Simulation summary

V$_{6}$IrGa (space group Pm$\bar{3}$, cubic), germanium substitutional on gallium, on 1 of 4 sublattice sites by rVV10 -> average DOS within approximately ±0.4 eV of the Fermi level 1.021 states/eV per atom
SrAgSi (space group P6$_{3}$/mmc, hexagonal), potassium substitutional on strontium, on 1 of 8 sublattice sites by DFT-HSE06 -> average DOS within approximately ±0.4 eV of the Fermi level 0.602 states/eV per atom
TiTa$_{2}$C$_{2}$ (space group C2/c, monoclinic), nitrogen substitutional on carbon, on 1 of 12 sublattice sites by DFT-r2SCAN -> average DOS within approximately ±0.4 eV of the Fermi level 0.474 states/eV per atom
ScPtGaAl (space group Cmc2$_{1}$, orthorhombic) by TM -> average DOS within approximately ±0.4 eV of the Fermi level 0.397 states/eV per atom
MgSnIn$_{4}$S$_{8}$ (space group R3m, rhombohedral), silicon substitutional on indium (4-fold site), on 1 of 8 sublattice sites by HISS -> average DOS within approximately ±0.4 eV of the Fermi level 0.080 states/eV per atom
ZrNi$_{2}$Si$_{2}$ (space group I4/mmm, tetragonal), yttrium substitutional on zirconium, on 1 of 5 sublattice sites by DFT-HSE06 -> average DOS within approximately ±0.4 eV of the Fermi level 0.379 states/eV per atom
Lu$_{5}$Ge$_{3}$O (space group P6$_{3}$/mcm, hexagonal), neutral germanium vacancy, 36 atoms per supercell by DFT-PBEsol -> average DOS within approximately ±0.4 eV of the Fermi level 0.452 states/eV per atom
ordered Sn$_{0.1875}$Si$_{0.3125}$Ge$_{0.5}$ (space group R3m, rhombohedral) by DFT-r2SCAN -> average DOS within approximately ±0.4 eV of the Fermi level 0.051 states/eV per atom
HfNi$_{2}$Si$_{2}$ (space group I4/mmm, tetragonal), tungsten substitutional on hafnium, on 1 of 9 sublattice sites by HSE12s -> average DOS within approximately ±0.4 eV of the Fermi level 0.317 states/eV per atom
A15 Nb$_{3}$Ir, antimony substitutional on iridium, x_Sb = 25% by DFT-r2SCAN -> average DOS within approximately ±0.4 eV of the Fermi level 0.894 states/eV per atom
Ti5TaRu6 (space group Immm), neutral Ru-on-Ti antisite (site 1 of 3), 24-atom cell by r2SCAN+rVV10 -> average DOS within approximately ±0.4 eV of the Fermi level 0.510 states/eV per atom
LaNi$_{2}$In (space group Pmma, orthorhombic), mercury substitutional on indium, on 1 of 8 sublattice sites by AM05 -> average DOS within approximately ±0.4 eV of the Fermi level 0.695 states/eV per atom
MgLaSn (space group P63/mmc) by DFT-HSE06 -> average DOS within approximately ±0.4 eV of the Fermi level 0.216 states/eV per atom
Mg$_{2}$ScCu$_{9}$ (space group C2/m, monoclinic) by rMS-RPBEl -> average DOS within approximately ±0.4 eV of the Fermi level 0.464 states/eV per atom
TaSn$_{3}$Te$_{4}$S$_{2}$Se$_{2}$ (space group Pm, monoclinic) by DFT-HSE06 -> average DOS within approximately ±0.4 eV of the Fermi level 0.210 states/eV per atom
Pd$_{3}$In$_{7}$ (space group Im$\bar{3}$m, cubic) by DFT (LDA) -> average DOS within approximately ±0.4 eV of the Fermi level 0.235 states/eV per atom
Ti$_{7}$Co$_{6}$ (space group R$\bar{3}$m, rhombohedral) by DFT-PBEsol -> average DOS within approximately ±0.4 eV of the Fermi level 1.111 states/eV per atom
Sr$_{3}$Ag$_{2}$Zn$_{2}$P$_{4}$ (space group P$\bar{3}$m1, trigonal), neutral phosphorus vacancy (4-fold site), 33 atoms per supercell by DFT-HSE06 -> average DOS within approximately ±0.4 eV of the Fermi level 0.121 states/eV per atom
Ta2W4Mo (space group R-3m), Mn substituting for W (next to 3 Mo, 4 Ta and 7 W), 1 in 16 by DFT-r2SCAN -> average DOS within approximately ±0.4 eV of the Fermi level 0.394 states/eV per atom
IrCoNi$_{2}$Al$_{4}$ (space group R$\bar{3}$m, rhombohedral) by DFT (LDA) -> average DOS within approximately ±0.4 eV of the Fermi level 0.561 states/eV per atom, maximum site-projected spin moment 0.000 μ_B
In4PAs3 (space group R-3m) by DFT-PBEsol -> average DOS within approximately ±0.4 eV of the Fermi level 0.469 states/eV per atom
ZrNbB$_{2}$ (space group Amm2, orthorhombic), neutral zirconium vacancy, 28 atoms per supercell by DFT-PBEsol -> average DOS within approximately ±0.4 eV of the Fermi level 0.475 states/eV per atom
Ca2Rh3Pt (space group R-3m), Ni substituting for Rh, 1 in 12 by DFT-HSE06 -> average DOS within approximately ±0.4 eV of the Fermi level 0.470 states/eV per atom
Ba$_{3}$Pt$_{7}$Cu$_{2}$ (space group R$\bar{3}$m, rhombohedral), neutral platinum vacancy (7-fold site), 36 atoms per supercell by DFT-HSE06 -> average DOS within approximately ±0.4 eV of the Fermi level 0.257 states/eV per atom